Relaxed structures from a DFT study of these cases:
- an O vacancy with added H near the interface of amorphous Al2O3 on amorphous SiO2
- an O vacancy near the interface of amorphous Al2O3 on amorphous SiO2

They can include metastable forms and reference structures, such as a clean host or a free molecule. Learned potentials proposed many of the starting structures, and made any amorphous part.

A periodic cell (Al52HO147Si35, charge +1), relaxed in r2SCAN:
235
Lattice="11 0 0 0 11 0 0 0 24.3453" pbc="T T T"
Al 5.194 0.978 0.125
Al 2.439 2.968 0.121
Al 6.122 3.931 0.232
O 3.087 6.204 0.232
O 4.346 8.793 0.222
O 0.96 2.035 0.317
Si 8.924 5.329 0.306
O 2.475 10.54 0.354
O 3.972 2.137 0.498
Al 0.984 0.303 0.738
Al 10.464 2.918 0.82
O 7.659 4.497 0.924
O 8.435 8.553 0.947
O 9.259 1.74 1.078
H 5.809 6.354 1.242
Al 10.07 7.767 1.309
O 2.007 8.145 1.526
O 9.461 6.145 1.645
O 5.283 0.195 1.715
O 2.622 3.699 1.757
Al 2.438 6.42 1.832
O 5.547 3.848 1.898
Al 4.529 9.585 1.879
Al 4.123 2.921 2.176
O 10.907 3.574 2.395
O 0.8 10.915 2.487
Al 8.561 1.321 2.567
O 5.85 8.531 2.586
O 10.69 8.594 2.63
Al 7.57 9.12 2.599
O 1.166 5.628 2.746
Al 5.427 6.707 2.728
O 7.594 10.855 2.723
Al 1.458 9.239 2.85
Al 7.125 4.163 2.9
Al 10.307 5.195 2.915
O 7.163 2.304 3.141
O 3.286 9.818 3.123
Al 1.512 3.779 3.166
O 3.674 6.568 3.177
Al 5.986 0.935 3.268
O 4.437 2.007 3.637
O 8.742 4.468 3.594
O 6.304 5.591 3.829
Al 0.414 0.898 3.906
O 9.701 1.386 3.909
O 1.684 2.088 3.897
O 8.423 8.343 3.901
O 10.254 6.276 4.29
Al 10.328 8.007 4.315
O 2.773 4.178 4.388
O 1.13 8.577 4.488
O 5.605 10.833 4.63
Al 3.903 10.347 4.696
Al 3.072 5.851 4.776
Al 3.166 2.417 4.975
Al 9.175 5.198 5.288
Al 9.453 2.398 5.36
O 10.876 3.409 5.36
O 0.306 10.908 5.421
O 3.01 0.584 5.571
Al 7.927 8.227 5.637
O 3.616 8.863 5.623
Al 6.245 5.96 5.671
O 4.438 5.78 5.818
O 8.017 6.405 5.878
O 8.392 3.66 5.983
O 6.139 7.78 5.994
Al 1.946 8.37 5.992
O 8.032 10.054 5.968
O 2.029 6.631 6.141
O 9.873 8.381 6.09
Al 6.57 0.036 6.184
Al 9.735 10.445 6.383
Al 1.628 0.181 6.581
O 6.593 1.677 6.557
O 9.542 1.255 6.678
O 3.545 3.023 6.651
O 10.3 5.519 6.701
Al 4.807 8.533 6.86
Al 0.005 3.974 6.996
O 6.135 4.618 6.952
Al 7.14 3.187 7.101
O 5.694 9.993 7.237
Al 4.381 4.593 7.25
O 1.722 9.554 7.354
Al 9.846 6.932 7.612
O 1.296 1.497 7.675
O 1.568 4.268 7.668
Al 1.879 5.974 7.866
O 10.14 10.506 8.134
Al 2.548 2.847 8.236
Al 10.534 1.341 8.3
O 10.142 3.136 8.329
O 3.59 5.9 8.333
O 0.485 7.001 8.447
O 8.789 8.148 8.476
O 4.041 8.779 8.485
O 8.733 5.725 8.724
O 7.382 3.318 8.912
O 4.287 3.628 8.943
Al 2.48 9.415 9.009
Al 5.741 9.633 8.988
Al 8.964 9.739 9.193
Al 8.999 4.071 9.312
O 7.352 10.419 9.308
Al 7.775 7.034 9.393
O 6.247 7.939 9.603
O 5.076 0.132 9.711
Al 5.861 3.663 9.811
O 1.955 2.751 9.925
O 2.46 10.89 9.964
O 10.855 1.06 10.143
Al 3.751 5.356 10.127
O 1.782 5.483 10.137
Al 0.708 6.915 10.229
O 1.938 8.233 10.291
O 5.646 5.303 10.381
Al 6.692 0.668 10.506
Al 1.6 1.262 10.806
O 9.557 9.889 10.8
O 8.318 1.25 10.912
O 9.799 4.176 10.861
O 5.936 2.425 11.089
O 7.811 6.775 11.125
O 4.034 6.883 11.123
Al 4.05 10.855 11.119
Si 9.678 0.436 11.176
Al 5.892 6.985 11.215
O 10.347 7.282 11.172
Al 1.53 3.984 11.252
Si 2.963 8.001 11.617
O 3.336 4.175 11.67
O 3.726 9.338 11.872
O 5.833 10.943 11.939
O 3.078 0.97 12.102
Si 9.084 7.097 12.138
O 0.958 2.395 12.179
O 7.607 4.008 12.21
Si 9.192 4.307 12.361
Si 6.454 2.986 12.585
O 0.914 4.989 12.575
O 10.222 0.629 12.687
O 2.015 7.403 12.763
O 6.049 7.779 12.785
O 9.284 5.767 13.03
O 8.617 8.269 13.147
Si 10.799 2.022 13.293
O 5.325 3.891 13.316
Si 3.719 4.049 13.268
O 9.742 3.209 13.381
Si 6.122 0.268 13.5
O 6.881 1.718 13.502
Si 1.65 6.009 13.552
Si 3.259 1.124 13.734
Si 7.117 8.43 13.794
O 3.13 2.716 14.005
O 3.077 5.331 14.034
O 6.922 10.034 14.123
O 4.684 0.522 14.194
O 2.18 0.256 14.562
O 0.153 1.753 14.84
O 0.683 6.431 14.764
O 7.074 7.733 15.261
Si 1.053 0.688 15.643
Si -0.001 6.525 16.204
O 0.237 10.435 16.229
O 9.785 5.473 16.453
O 10.411 8.01 16.496
Si 6.853 7.825 16.848
O 1.743 1.435 16.886
O 5.392 7.202 17.203
O 1.14 6.186 17.284
O 7.046 9.405 17.322
Si 10.695 9.37 17.317
O 7.813 6.762 17.615
O 8.173 1.177 17.65
Si 8.824 5.519 17.76
O 8.148 4.02 17.901
O 3.114 8.091 17.863
O 1.355 3.696 18.092
O 9.405 9.938 18.105
Si 7.924 10.572 18.091
Si 4.207 6.953 18.242
Si 1.631 2.132 18.313
O 3.419 5.511 18.256
Si 1.819 5.222 18.357
O 0.728 9.047 18.52
Si 7.971 2.546 18.573
Si 2.264 8.921 18.942
O 2.891 10.396 19.014
O 3.031 1.998 19.115
O 9.702 5.946 19.076
O 6.461 2.3 19.16
O 0.524 1.323 19.251
O 7.171 10.772 19.541
O 1.206 5.575 19.832
O 4.732 7.172 19.782
O 8.988 2.561 19.875
Si 3.226 0.637 19.968
Si 6.259 0.998 20.121
Si 10.693 5.822 20.34
O 4.752 0.529 20.388
O 2.422 8.166 20.374
Si 0.561 0.976 20.854
Si 3.758 7.517 21.037
O 2.126 0.66 21.198
O 10.059 4.647 21.235
Si 9.632 3.115 21.259
O 10.742 7.087 21.379
O 10.591 10.773 21.446
O 6.712 1.449 21.576
O 10.972 2.271 21.624
O 3.487 6.248 21.975
O 4.439 8.678 21.956
O 8.585 2.914 22.497
Si 0.075 7.833 22.742
Si 7.614 1.68 22.846
O 9.416 8.832 22.794
O 1.479 8.561 22.875
Si 9.829 10.517 22.864
O 8.438 0.295 23.073
O 2.595 4.05 23.169
O 6.727 8.559 23.236
Si 5.24 9.216 23.22
Si 3.595 5.314 23.308
O 5.364 10.794 23.268
O 5.121 4.772 23.49
O 8.324 6.474 23.622
Si 8.148 8.079 23.723
O 6.56 2.154 24.059
O 10.073 4.332 24.209
O 10.794 7.233 24.184
O 10.733 10.527 24.157
Al 2.477 8.857 24.293

A periodic cell (Al52HO147Si35, charge +2, net moment 1 μB), relaxed in r2SCAN:
235
Lattice="11 0 0 0 11 0 0 0 24.3453" pbc="T T T"
Al 5.208 1.013 0.107
Al 2.433 3.013 0.129
Al 6.116 3.955 0.207
O 2.981 6.383 0.165
O 4.422 8.67 0.168
Si 8.945 5.316 0.289
O 1.035 1.972 0.368
O 3.949 2.155 0.48
O 2.648 10.281 0.568
Al 1.152 0.207 0.751
Al 10.488 2.856 0.815
O 7.648 4.52 0.901
O 8.413 8.546 0.942
O 9.241 1.73 1.075
H 5.751 6.34 1.267
Al 10.039 7.766 1.321
O 9.468 6.124 1.641
O 2.007 8.054 1.639
O 5.219 0.243 1.706
Al 4.248 9.73 1.714
O 2.635 3.778 1.766
O 5.542 3.849 1.875
Al 2.42 6.334 1.878
Al 4.12 2.93 2.172
O 10.9 3.541 2.394
O 0.809 10.877 2.481
Al 8.54 1.308 2.559
O 5.75 8.567 2.561
O 10.666 8.587 2.646
Al 7.47 9.12 2.584
O 7.546 10.86 2.707
O 1.132 5.584 2.808
Al 5.389 6.778 2.761
Al 7.091 4.167 2.878
Al 10.3 5.169 2.904
Al 1.444 9.199 2.892
O 7.15 2.31 3.136
Al 1.494 3.742 3.199
O 3.655 6.494 3.201
O 3.229 9.823 3.174
Al 5.967 0.922 3.254
O 4.427 2.024 3.638
O 8.717 4.476 3.586
O 6.29 5.609 3.819
Al 0.406 0.86 3.887
O 9.692 1.367 3.899
O 1.678 2.052 3.889
O 8.367 8.347 3.886
O 10.196 6.272 4.277
Al 10.286 8.015 4.316
O 2.739 4.142 4.428
O 1.089 8.539 4.524
O 5.595 10.844 4.641
Al 3.906 10.322 4.708
Al 3.054 5.813 4.808
Al 3.169 2.388 4.985
O 10.867 3.418 5.333
Al 9.145 5.19 5.297
Al 9.457 2.376 5.352
O 0.296 10.893 5.418
O 3.012 0.569 5.583
Al 7.896 8.229 5.63
O 3.606 8.843 5.642
Al 6.232 5.954 5.674
O 4.434 5.746 5.825
O 7.999 6.4 5.876
O 8.4 3.644 5.976
O 6.119 7.771 6.001
Al 1.937 8.348 6.011
O 8.023 10.055 5.968
O 9.838 8.365 6.09
Al 6.56 0.034 6.184
O 2.026 6.607 6.162
Al 9.723 10.44 6.388
Al 1.622 0.165 6.58
O 6.604 1.674 6.567
O 9.547 1.252 6.678
O 3.557 2.998 6.664
O 10.292 5.516 6.684
Al 4.799 8.531 6.879
Al 0.01 3.968 6.982
O 6.146 4.61 6.954
Al 7.149 3.183 7.111
O 5.695 9.989 7.245
Al 4.392 4.57 7.263
O 1.711 9.543 7.364
Al 9.845 6.943 7.604
O 1.291 1.49 7.667
O 1.574 4.256 7.657
Al 1.886 5.959 7.894
O 10.134 10.506 8.139
Al 2.55 2.827 8.232
Al 10.538 1.339 8.303
O 10.147 3.139 8.319
O 3.603 5.89 8.337
O 0.48 6.992 8.443
O 8.794 8.15 8.485
O 4.038 8.782 8.5
O 8.74 5.726 8.707
O 7.393 3.318 8.916
O 4.299 3.624 8.951
Al 2.476 9.419 9.018
Al 5.737 9.637 8.998
Al 8.963 9.739 9.202
Al 9.008 4.074 9.309
O 7.352 10.413 9.33
Al 7.772 7.03 9.384
O 6.243 7.935 9.595
O 5.079 0.144 9.712
Al 5.874 3.662 9.819
O 1.958 2.746 9.918
O 2.459 10.894 9.965
O 10.862 1.065 10.146
Al 3.77 5.349 10.133
O 1.784 5.482 10.109
Al 0.704 6.918 10.226
O 1.937 8.23 10.294
O 5.657 5.304 10.381
Al 6.689 0.674 10.518
Al 1.608 1.265 10.817
O 9.556 9.9 10.813
O 8.322 1.253 10.911
O 9.799 4.185 10.858
O 5.943 2.428 11.097
O 7.814 6.778 11.115
O 4.034 6.877 11.126
Al 4.055 10.865 11.121
Si 9.687 0.452 11.185
Al 1.535 3.983 11.234
Al 5.894 6.988 11.213
O 10.349 7.301 11.168
Si 2.971 8.004 11.616
O 3.331 4.181 11.665
O 3.745 9.337 11.854
O 5.83 10.953 11.946
O 3.068 0.969 12.105
Si 9.083 7.113 12.133
O 0.961 2.427 12.176
O 7.607 4.015 12.213
Si 9.187 4.321 12.358
O 0.913 5.055 12.515
Si 6.453 2.994 12.596
O 10.236 0.652 12.691
O 2.026 7.429 12.777
O 6.058 7.788 12.776
O 9.287 5.782 13.021
O 8.618 8.289 13.131
Si 10.809 2.047 13.301
O 5.321 3.904 13.312
Si 3.715 4.051 13.267
O 9.756 3.237 13.381
Si 6.119 0.275 13.509
O 6.881 1.725 13.509
Si 1.648 6.037 13.555
Si 3.255 1.125 13.741
Si 7.123 8.439 13.795
O 3.127 2.719 13.999
O 3.055 5.326 14.028
O 6.92 10.04 14.125
O 4.68 0.527 14.197
O 2.171 0.26 14.56
O 0.655 6.423 14.749
O 0.171 1.787 14.843
O 7.096 7.724 15.247
Si 1.052 0.704 15.647
Si 10.985 6.537 16.202
O 0.213 10.461 16.213
O 9.772 5.489 16.46
O 10.412 8.028 16.482
Si 6.856 7.83 16.834
O 1.754 1.438 16.889
O 5.386 7.213 17.158
O 1.136 6.202 17.267
O 7.048 9.413 17.285
Si 10.689 9.39 17.305
O 7.804 6.774 17.623
O 8.163 1.188 17.65
Si 8.817 5.531 17.772
O 3.114 8.114 17.836
O 8.145 4.031 17.917
O 1.356 3.711 18.079
O 9.398 9.947 18.097
Si 7.915 10.576 18.071
O 3.417 5.525 18.219
Si 4.204 6.966 18.201
Si 1.642 2.15 18.31
Si 1.82 5.238 18.338
O 0.74 9.088 18.498
Si 7.979 2.553 18.583
Si 2.277 8.955 18.916
O 2.919 10.423 19.003
O 3.041 2.023 19.116
O 9.701 5.961 19.085
O 6.485 2.309 19.21
O 0.536 1.345 19.252
O 7.145 10.752 19.511
O 4.735 7.176 19.739
O 1.216 5.598 19.817
O 9.018 2.563 19.868
Si 3.241 0.662 19.966
Si 6.276 0.982 20.131
Si 10.706 5.835 20.339
O 4.757 0.57 20.422
O 2.432 8.202 20.35
Si 0.574 0.985 20.848
Si 3.777 7.555 20.99
O 2.14 0.679 21.199
O 10.092 4.648 21.236
Si 9.649 3.122 21.253
O 10.756 7.085 21.399
O 10.617 10.768 21.427
O 6.783 1.344 21.595
O 10.975 2.263 21.645
O 3.49 6.293 21.947
O 4.497 8.699 21.891
O 8.581 2.94 22.481
Si 0.099 7.828 22.762
O 9.475 8.848 22.821
Si 7.663 1.674 22.854
O 1.53 8.507 22.905
Si 9.908 10.531 22.872
O 8.533 0.325 23.136
O 2.533 4.144 23.217
O 6.78 8.583 23.164
Si 5.27 9.199 23.189
Si 3.55 5.395 23.291
O 5.348 10.779 23.304
O 5.054 4.84 23.554
O 8.361 6.477 23.609
Si 8.173 8.087 23.703
O 6.562 2.18 24.03
O 10.894 10.533 24.11
O 10.092 4.295 24.229
O 10.814 7.241 24.217
Al 2.563 8.489 24.331

A periodic cell (Al52HO147Si35, charge +2, net moment 1 μB), relaxed in r2SCAN:
235
Lattice="11 0 0 0 11 0 0 0 24.3453" pbc="T T T"
Al 5.287 1.013 0.134
Al 2.511 3.036 0.168
Al 6.237 3.865 0.224
O 4.303 8.749 0.161
Si 9.012 5.234 0.33
O 1.077 2.046 0.392
O 4.046 2.18 0.487
O 3.336 6.133 0.494
O 2.636 10.454 0.623
Al 1.108 0.317 0.805
H 6.277 6.776 0.818
Al 10.55 2.882 0.881
O 7.745 4.425 1.021
O 8.196 8.409 1.014
O 9.329 1.73 1.148
Al 9.945 7.825 1.137
O 9.574 6.127 1.61
O 2.046 8.109 1.583
Al 4.212 9.779 1.725
O 5.227 0.261 1.753
O 2.669 3.672 1.86
O 5.581 3.875 1.872
Al 2.548 6.446 2.005
Al 4.192 2.914 2.192
O 10.955 3.61 2.453
O 5.729 8.606 2.543
O 10.63 8.579 2.517
O 0.789 10.936 2.531
Al 8.545 1.315 2.584
Al 7.467 9.141 2.555
Al 1.384 9.223 2.846
O 7.549 10.868 2.752
Al 7.1 4.17 2.88
Al 10.351 5.229 2.939
O 1.238 5.642 2.904
O 7.154 2.307 3.187
O 3.19 9.853 3.177
Al 5.972 0.909 3.314
Al 1.568 3.816 3.26
O 3.66 6.708 3.464
O 8.705 4.532 3.614
Al 5.383 7.196 3.573
O 4.445 2.039 3.696
O 6.219 5.571 3.848
O 8.376 8.318 3.819
Al 0.403 0.923 3.934
O 9.685 1.392 3.926
O 1.66 2.14 4.022
Al 10.242 8.03 4.221
O 10.168 6.291 4.325
O 2.844 4.23 4.523
O 1.015 8.537 4.465
Al 3.836 10.333 4.726
O 5.538 10.815 4.683
Al 3.179 2.413 5.035
Al 3.021 5.905 4.972
O 5.982 7.773 5.239
Al 9.094 5.187 5.319
Al 9.383 2.388 5.358
O 10.753 3.469 5.371
O 0.277 10.901 5.425
Al 7.865 8.237 5.516
O 2.997 0.585 5.639
O 3.471 8.838 5.604
Al 6.221 5.826 5.657
O 7.997 10.039 5.878
O 8.251 3.613 5.96
O 7.886 6.436 5.993
Al 1.79 8.37 6.002
O 9.799 8.373 6.044
O 4.43 6.149 6.113
Al 6.481 10.862 6.241
O 1.938 6.638 6.266
Al 9.685 10.424 6.349
Al 1.582 0.175 6.598
O 9.477 1.24 6.661
O 3.467 3.024 6.717
O 10.187 5.506 6.724
Al 4.67 8.159 6.68
O 6.489 1.474 6.767
O 5.966 4.435 6.794
Al 10.917 3.966 7.026
Al 7.035 3.049 7.104
O 5.818 9.472 7.117
Al 4.304 4.533 7.398
O 1.609 9.546 7.358
Al 9.773 6.935 7.624
O 1.205 1.488 7.676
O 1.474 4.251 7.695
Al 1.789 5.941 8.014
O 10.043 10.481 8.11
Al 10.445 1.307 8.294
Al 2.434 2.807 8.255
O 10.047 3.103 8.329
O 3.505 5.803 8.447
O 3.934 8.64 8.357
O 0.377 6.985 8.495
O 8.711 8.107 8.479
O 8.673 5.686 8.751
O 7.291 3.327 8.889
Al 5.631 9.419 8.897
O 4.242 3.539 8.986
Al 2.426 9.347 8.969
Al 8.876 9.704 9.158
O 7.235 10.288 9.237
Al 8.92 4.032 9.331
Al 7.733 6.99 9.427
O 6.149 7.788 9.587
O 4.978 10.946 9.618
Al 5.801 3.594 9.847
O 1.853 2.713 9.932
O 2.384 10.829 9.924
O 10.784 1.004 10.13
O 1.656 5.45 10.147
Al 3.671 5.279 10.222
Al 0.614 6.905 10.28
O 1.883 8.187 10.278
Al 6.589 0.539 10.418
O 5.557 5.213 10.449
Al 1.531 1.204 10.799
O 8.222 1.168 10.774
O 9.454 9.839 10.775
O 9.754 4.121 10.872
Si 9.586 0.393 11.142
O 5.853 2.316 11.06
Al 3.972 10.782 11.068
O 7.735 6.72 11.15
O 3.963 6.83 11.152
Al 5.82 6.895 11.236
O 10.258 7.256 11.219
Al 1.397 3.927 11.262
Si 2.891 7.957 11.618
O 3.222 4.123 11.667
O 3.641 9.297 11.882
O 5.752 10.867 11.877
O 3.015 0.936 12.035
O 7.537 3.913 12.14
O 0.86 2.327 12.178
Si 8.998 7.043 12.179
Si 9.111 4.244 12.365
Si 6.38 2.899 12.548
O 0.826 4.942 12.596
O 10.073 0.597 12.664
O 1.916 7.343 12.728
O 5.984 7.716 12.788
O 9.18 5.698 13.047
O 8.542 8.227 13.164
Si 10.7 1.958 13.3
O 5.25 3.81 13.268
Si 3.644 3.987 13.261
Si 6.038 0.204 13.443
O 9.655 3.155 13.392
O 6.828 1.636 13.45
Si 1.589 5.965 13.562
Si 3.177 1.07 13.677
Si 7.041 8.386 13.805
O 3.042 2.657 13.975
O 3.022 5.284 14.014
O 4.604 0.478 14.126
O 6.833 9.987 14.088
O 2.087 0.189 14.463
O 0.075 1.678 14.833
O 0.653 6.418 14.771
O 7.005 7.708 15.267
Si 1.02 0.627 15.608
Si 10.999 6.524 16.227
O 0.233 10.374 16.211
O 9.811 5.443 16.448
O 10.369 7.993 16.501
O 1.779 1.357 16.812
Si 6.874 7.854 16.863
O 1.175 6.264 17.291
O 5.412 7.29 17.276
Si 10.7 9.339 17.329
O 7.117 9.435 17.284
O 7.819 6.754 17.578
O 8.224 1.201 17.666
O 1.611 3.73 17.804
Si 8.853 5.532 17.759
O 8.191 4.038 17.944
O 3.198 8.239 17.962
O 9.445 9.95 18.128
Si 7.975 10.596 18.096
Si 1.802 2.185 18.176
Si 1.868 5.237 18.305
O 3.447 5.623 18.291
Si 4.242 7.045 18.329
O 0.742 9.003 18.512
Si 8.035 2.56 18.609
O 3.235 1.974 18.902
O 9.766 6.056 19
Si 2.24 8.95 19.047
O 0.694 1.598 19.242
O 6.54 2.314 19.226
O 2.746 10.438 19.309
O 7.216 10.761 19.533
O 1.161 5.35 19.772
O 9.062 2.564 19.898
O 4.766 7.194 19.873
Si 3.314 0.774 19.985
Si 6.343 0.988 20.149
Si 10.703 5.848 20.301
O 4.828 0.542 20.379
O 2.392 8.044 20.392
Si 0.746 1.382 20.865
Si 3.779 7.572 21.106
O 2.322 1.146 21.241
O 9.815 4.828 21.185
Si 9.633 3.255 21.258
O 10.965 7.063 21.308
O 10.842 0.181 21.452
O 6.8 1.359 21.627
O 0.114 2.682 21.584
O 4.381 8.877 21.868
O 3.627 6.402 22.193
O 9.86 9.054 22.41
O 8.612 2.959 22.499
Si 0.07 7.973 22.619
Si 7.753 1.645 22.848
Si 10.087 10.603 22.776
O 1.578 8.543 22.875
O 8.671 0.352 23.086
O 6.592 8.365 23.212
Si 5.21 9.212 23.184
O 2.703 4.159 23.265
O 5.451 10.767 23.356
O 5.28 4.816 23.535
Si 3.748 5.376 23.451
O 8.275 6.318 23.698
O 6.677 2.123 24.079
O 10.766 7.326 24.07
O 10.949 10.589 24.133
O 10.166 4.256 24.227
Si 7.272 7.44 24.319
Al 2.471 8.78 24.314

A periodic cell (Al52HO147Si35, charge +3), relaxed in r2SCAN:
235
Lattice="11 0 0 0 11 0 0 0 24.3453" pbc="T T T"
Al 5.246 1.067 0.067
Al 2.426 3.013 0.122
Al 6.117 3.984 0.21
O 2.96 6.434 0.152
O 4.37 8.755 0.21
Si 8.936 5.335 0.297
O 1.01 1.993 0.353
O 3.958 2.173 0.45
O 2.54 10.338 0.511
Al 1.037 0.237 0.738
Al 10.472 2.873 0.814
O 7.638 4.55 0.923
O 8.456 8.555 0.949
O 9.258 1.713 1.085
H 5.627 6.307 1.266
Al 10.071 7.763 1.304
O 9.477 6.135 1.646
O 2.006 8.089 1.635
Al 3.975 9.973 1.564
O 5.189 0.272 1.67
O 2.638 3.759 1.765
O 5.544 3.848 1.877
Al 2.425 6.372 1.891
Al 4.126 2.916 2.16
O 10.9 3.545 2.397
O 0.762 10.884 2.477
Al 8.54 1.282 2.559
O 10.684 8.559 2.648
Al 7.549 9.079 2.608
O 5.937 8.39 2.67
O 7.537 10.834 2.691
O 1.138 5.587 2.784
Al 5.396 6.733 2.84
Al 7.102 4.134 2.893
Al 10.301 5.172 2.906
Al 1.409 9.21 2.897
O 7.145 2.285 3.119
O 3.201 9.877 3.143
Al 5.968 0.89 3.232
Al 1.502 3.741 3.188
O 3.646 6.491 3.225
O 4.422 2.006 3.626
O 8.726 4.466 3.593
Al 0.392 0.866 3.896
O 9.676 1.356 3.913
O 1.675 2.047 3.884
O 6.281 5.535 3.852
O 8.464 8.365 3.934
O 10.228 6.251 4.297
Al 10.302 7.999 4.335
O 2.73 4.136 4.437
O 1.096 8.548 4.533
O 5.6 10.828 4.63
Al 3.909 10.318 4.686
Al 3.051 5.801 4.829
Al 3.169 2.376 4.976
Al 9.159 5.174 5.302
Al 9.454 2.354 5.371
O 10.873 3.385 5.355
O 0.295 10.893 5.427
O 3.018 0.561 5.576
Al 7.916 8.211 5.65
O 3.616 8.836 5.62
Al 6.244 5.934 5.697
O 4.439 5.739 5.841
O 8.01 6.383 5.873
O 8.409 3.632 5.99
O 6.136 7.753 6.022
Al 1.949 8.345 6.016
O 8.034 10.034 5.991
O 9.868 8.339 6.131
Al 6.569 0.018 6.172
O 2.031 6.605 6.177
Al 9.735 10.418 6.408
Al 1.633 0.162 6.579
O 6.621 1.663 6.551
O 9.545 1.232 6.7
O 3.562 2.987 6.663
O 10.297 5.495 6.702
Al 4.807 8.53 6.867
Al 0.021 3.948 6.998
O 6.151 4.593 6.969
Al 7.157 3.169 7.12
O 5.697 9.99 7.245
Al 4.397 4.557 7.273
O 1.727 9.541 7.364
Al 9.864 6.945 7.606
O 1.301 1.48 7.675
O 1.59 4.245 7.663
Al 1.891 5.951 7.911
Al 2.56 2.811 8.243
O 10.148 10.491 8.159
Al 10.551 1.324 8.32
O 10.16 3.122 8.334
O 3.611 5.876 8.35
O 0.489 6.985 8.455
O 8.799 8.137 8.498
O 4.045 8.771 8.492
O 8.743 5.711 8.714
O 7.401 3.299 8.922
O 4.305 3.604 8.95
Al 2.485 9.415 9.02
Al 5.741 9.631 8.997
Al 8.97 9.725 9.213
Al 9.015 4.06 9.316
O 7.357 10.395 9.346
Al 7.773 7.014 9.382
O 6.243 7.926 9.596
O 5.088 0.14 9.713
Al 5.881 3.653 9.821
O 1.962 2.736 9.927
O 2.472 10.888 9.972
Al 3.774 5.34 10.149
O 1.791 5.474 10.105
O 10.876 1.047 10.162
Al 0.712 6.913 10.238
O 1.949 8.224 10.297
O 5.663 5.298 10.38
Al 6.692 0.672 10.526
Al 1.62 1.256 10.835
O 9.547 9.895 10.832
O 8.332 1.247 10.904
O 9.809 4.178 10.863
O 5.951 2.426 11.103
O 7.817 6.783 11.119
O 4.042 6.869 11.137
Al 4.067 10.867 11.128
Si 9.696 0.45 11.2
Al 1.535 3.973 11.236
Al 5.897 6.983 11.213
O 10.353 7.312 11.173
Si 2.982 8.003 11.618
O 3.332 4.178 11.668
O 3.77 9.33 11.848
O 5.835 10.957 11.954
O 3.072 0.962 12.112
Si 9.086 7.119 12.137
O 0.964 2.428 12.187
O 7.612 4.018 12.211
Si 9.194 4.317 12.361
O 0.913 5.081 12.49
Si 6.456 3.001 12.602
O 10.234 0.654 12.704
O 2.033 7.439 12.779
O 6.073 7.798 12.772
O 9.294 5.784 13.017
O 8.623 8.291 13.139
Si 10.812 2.048 13.316
O 5.324 3.916 13.311
Si 3.717 4.052 13.272
O 9.763 3.242 13.389
Si 6.124 0.285 13.518
O 6.886 1.733 13.514
Si 1.648 6.046 13.551
Si 3.258 1.124 13.75
Si 7.13 8.452 13.806
O 3.134 2.719 14.001
O 3.047 5.326 14.025
O 6.93 10.05 14.128
O 4.685 0.529 14.203
O 2.171 0.26 14.561
O 0.638 6.433 14.726
O 0.172 1.787 14.855
O 7.089 7.734 15.252
Si 1.06 0.707 15.658
Si 10.984 6.539 16.188
O 0.228 10.463 16.229
O 9.769 5.493 16.44
O 10.415 8.03 16.476
Si 6.857 7.839 16.843
O 1.77 1.456 16.883
O 1.152 6.19 17.229
O 5.388 7.224 17.166
O 7.049 9.42 17.297
Si 10.692 9.387 17.31
O 8.169 1.186 17.636
O 7.807 6.775 17.615
Si 8.815 5.526 17.753
O 3.108 8.103 17.839
O 8.14 4.031 17.888
O 1.349 3.719 18.092
O 9.4 9.943 18.099
Si 7.923 10.584 18.077
O 3.428 5.522 18.214
Si 4.207 6.965 18.207
Si 1.643 2.158 18.309
Si 1.828 5.245 18.323
O 0.732 9.066 18.506
Si 7.976 2.556 18.559
Si 2.274 8.96 18.91
O 2.902 10.435 18.96
O 3.038 2.033 19.123
O 9.703 5.95 19.063
O 0.533 1.34 19.234
O 6.476 2.311 19.173
O 7.169 10.771 19.526
O 4.736 7.184 19.746
O 9.013 2.574 19.847
O 1.228 5.644 19.792
Si 3.236 0.655 19.945
Si 6.265 0.997 20.11
Si 10.713 5.846 20.312
O 4.756 0.54 20.386
O 2.445 8.238 20.358
Si 0.57 0.97 20.826
Si 3.777 7.568 20.993
O 2.134 0.654 21.179
Si 9.666 3.128 21.223
O 10.136 4.646 21.213
O 10.733 7.101 21.367
O 10.603 10.755 21.402
O 6.725 1.419 21.579
O 10.972 2.246 21.628
O 3.469 6.299 21.939
O 4.491 8.683 21.935
O 8.593 2.965 22.452
Si 0.072 7.838 22.73
Si 7.657 1.715 22.806
O 9.44 8.847 22.799
Si 9.865 10.534 22.831
O 1.5 8.523 22.883
O 8.497 0.346 23.077
O 2.526 4.167 23.231
O 6.754 8.603 23.238
Si 5.252 9.227 23.22
Si 3.534 5.42 23.288
O 5.325 10.81 23.288
O 5.044 4.895 23.588
O 8.338 6.488 23.622
Si 8.165 8.1 23.72
O 6.584 2.227 24.013
O 10.818 10.533 24.095
O 10.069 4.304 24.231
O 10.809 7.233 24.185
Al 2.532 8.433 24.298
